Simulation summary

According to rev-vdW-DF2//r²SCAN+rVV10, the ligand transfer O* + NbF5 → O-NbF4* + F*, which hands F to a top Si atom (originally bonded to 4 O) on amorphous SiO2 with 1.4 free OH per nm² (1.45 nm² cell) (remark: not checked against measurements; a lower path may exist; one patch of a glass that a learned potential made; the site is in a strained three-membered ring; the surface is metastable, as it has a lower form) has an activation energy from the adsorbed state of 1.11 eV, a transition-state energy vs. reactants at infinite separation of 0.26 eV, a backward reaction barrier of 1.45 eV and a maximum energy climb along the reaction path, from any state to a later one of 1.11 eV.